| Formula | System | Theory | QTAIM charge of the Sn atom with the defect in the +4 charge state [e] | QTAIM charge of the Sn atom with the defect in the +2 charge state [e] | QTAIM charge of the Sn atom with the defect in the 0 charge state [e] | QTAIM charge of the Sn atom with the defect in the -2 charge state [e] |
|---|---|---|---|---|---|---|
| antimonselite (Sb2Se3) | tin atom occupying a selenium lattice site, on the 4c site with 3 Sb neighbours at a mean 2.87 Å | r²SCAN+rVV10 | 0.87 | 0.67 | 0.39 | 0.05 |